DFT results

Ba₂Ag₄Sn₃Ge in P4̄m2, neutral Ag-on-Sn antisite (Ag_Sn) (4-fold site), 30-atom cell; DFT (PBEsol); density of states within about 0.4 eV of the Fermi energy: 0.486 states/eV per atom
Sc₄Sb₂AsTe in P2/m, Ge substitutional on As (Ge_As), 1 in 4; DFT (PBEsol); density of states within about 0.4 eV of the Fermi energy: 0.314 states/eV per atom
Y3Ru2Al9 in Immm, neutral Al-on-Y antisite (17-fold site), 28-atom cell; HSEsol (remark: doubtful: the average over energy may be far from the value at the Fermi level itself, and can even change the other way); density of states within about 0.4 eV of the Fermi energy: 0.304 states/eV per atom
dimolybdenum carbide in P3̄1m, Au substitutional on Mo (Au_Mo), 5.56% Au; DFT (PBEsol); density of states within about 0.4 eV of the Fermi energy: 0.604 states/eV per atom
Pd₆SnSb₂ in P6̄2m, neutral Pd vacancy (V_Pd) (12-fold site), 27-atom cell; DFT (PBEsol); density of states within about 0.4 eV of the Fermi energy: 0.379 states/eV per atom
MgTa3B8 in P6/mmm; DFT (PBEsol); density of states within about 0.4 eV of the Fermi energy: 0.232 states/eV per atom
MgAuIn in P6̄2m, neutral Mg-on-Au antisite (Mg_Au) (next to 3 In and 6 Mg), 27-atom cell; r2SCAN meta-GGA; density of states within about 0.4 eV of the Fermi energy: 0.300 states/eV per atom
HfAuAl in P6̄m2, neutral Au-on-Hf antisite (Au_Hf), 36-atom cell; HSE06 hybrid DFT; density of states within about 0.4 eV of the Fermi energy: 0.379 states/eV per atom
Lu₂Au₂In in P4/mbm, Cu substitutional on Au (Cu_Au), 1 in 12; HSE06 hybrid DFT; density of states within about 0.4 eV of the Fermi energy: 0.475 states/eV per atom
Pd₄Cu in I4/mmm; mBEEF; density of states within about 0.4 eV of the Fermi energy: 1.391 states/eV per atom
AuAg5 in P-62m, Zn substituting for Ag (next to 9 Ag and 3 Au), 1 in 30; r2SCAN+SOC (remark: doubtful); density of states within about 0.4 eV of the Fermi energy: 0.283 states/eV per atom
AgAu3Sn in C2/c, neutral Ag vacancy, 30-atom cell; SG4; density of states within about 0.4 eV of the Fermi energy: 0.300 states/eV per atom
TiRhCo₂ in P4/mmm; r2SCAN meta-GGA; density of states within about 0.4 eV of the Fermi energy: 1.117 states/eV per atom
In₃AlAs₄ in R3̄m, neutral As vacancy (V_As) (next to 3 Al and 3 In), 32-atom cell; r2SCAN meta-GGA (remark: doubtful); density of states within about 0.4 eV of the Fermi energy: 0.354 states/eV per atom
A15 trimolybdenum silicide in Pm3̄n, Ca substitutional on Mo (Ca_Mo), 1 in 24; r2SCAN meta-GGA; density of states within about 0.4 eV of the Fermi energy: 0.465 states/eV per atom
MgZnGa₆ in P4/mmm, neutral Ga vacancy (V_Ga) (next to 8 Ga and 4 Mg), 32-atom cell; HSEsol; density of states within about 0.4 eV of the Fermi energy: 0.339 states/eV per atom
Zr₆BiSb in Pm3̄; HISS; density of states within about 0.4 eV of the Fermi energy: 1.035 states/eV per atom
YSc₃Si₆Ge₆ in Cm; r2SCAN meta-GGA; density of states within about 0.4 eV of the Fermi energy: 0.332 states/eV per atom; VRH shear modulus G: 63.85 GPa; VRH Young's modulus: 154.8 GPa; formation energy referenced to the C2/m phases of Y₂Si₃Ge₃ and Sc₂Si₃Ge₃: 9.568 meV per atom; VRH Poisson's ratio: 0.212; longitudinal sound velocity v_l (polycrystalline): 6.077 km s⁻¹
RuPtNi₂Al₄ in P4/mmm, Au substitutional on Ni (Au_Ni) (site 1 of 2), 1 in 8; DFT (PBEsol); density of states within about 0.4 eV of the Fermi energy: 0.391 states/eV per atom
MnIn2SnO6 in R-3, neutral Sn-on-In antisite, 30-atom cell; BEEF-vdW (remark: not the ground state); density of states within about 0.4 eV of the Fermi energy: 0.051 states/eV per atom; near-E_F spin polarization: -12.39 %; net μ_spin per cell: 14.94 μ_B; largest single-site spin moment (m_max): 4.488 μ_B
BaRh₂GaAs in I4mm, Sn substitutional on Ga (Sn_Ga), 1 in 5; HSE06 hybrid DFT; density of states within about 0.4 eV of the Fermi energy: 0.250 states/eV per atom
niobium gallium carbide in R3̄m, In substitutional on Ga (In_Ga), 1 in 7; DFT (PBEsol); density of states within about 0.4 eV of the Fermi energy: 0.467 states/eV per atom
URuSi in Pnma; r2SCAN meta-GGA (remark: doubtful: the cells may be in different spin or electronic states, so their differences needn't come from the stated change); density of states within about 0.4 eV of the Fermi energy: 1.400 states/eV per atom
Nb3Br8 in P-3m1; MGGAC; density of states within about 0.4 eV of the Fermi energy: 0.254 states/eV per atom
CsSmS₂ in P6₃/mmc; PBEsol+SOC; density of states within about 0.4 eV of the Fermi energy: 1.631 states/eV per atom; largest single-site spin moment (m_max): 5.103 μ_B; max. abs. orbital moment on a single atom: 2.019 μ_B
NbFeRh₆ in P4/mmm; r2SCAN meta-GGA; density of states within about 0.4 eV of the Fermi energy: 0.747 states/eV per atom; near-E_F spin polarization: 5.62 %; largest single-site spin moment (m_max): 3.449 μ_B
Hf₃Fe₂In in P4/mmm, neutral Hf self-interstitial (Hfᵢ), 24-atom cell; DFT (PBEsol); density of states within about 0.4 eV of the Fermi energy: 0.734 states/eV per atom; near-E_F spin polarization: 1.45 %
Co2Ag3Cu2 in Cm, neutral Ag-on-Co antisite (next to 5 Ag, 2 Co and 5 Cu), 35-atom cell; r2SCAN meta-GGA; density of states within about 0.4 eV of the Fermi energy: 0.516 states/eV per atom; near-E_F spin polarization: -49.68 %; net μ_spin per cell: 17.05 μ_B; largest single-site spin moment (m_max): 1.995 μ_B
BaIrO5 in P-1; vdW-DF2; density of states within about 0.4 eV of the Fermi energy: 0.600 states/eV per atom
MnFePt₂Ni₄ in C2/m, Al substitutional on Fe (Al_Fe), 1 in 4; DFT (PBEsol) (remark: doubtful: it relaxed to a cell whose proportions differ from the given one's by over 8%); density of states within about 0.4 eV of the Fermi energy: 1.312 states/eV per atom; near-E_F spin polarization: -23.72 %; net μ_spin per cell: 31.26 μ_B; largest single-site spin moment (m_max): 3.172 μ_B
Ta₅Ti₃C₈ in C222; DFT (PBEsol); density of states within about 0.4 eV of the Fermi energy: 0.298 states/eV per atom
TiAu₃Zn₂ in P4/mmm, Li substitutional on Zn (Li_Zn), 1 in 8; DFT (PBEsol); density of states within about 0.4 eV of the Fermi energy: 0.538 states/eV per atom; near-E_F spin polarization: 6.11 %; net μ_spin per cell: 3.212 μ_B; largest single-site spin moment (m_max): 0.667 μ_B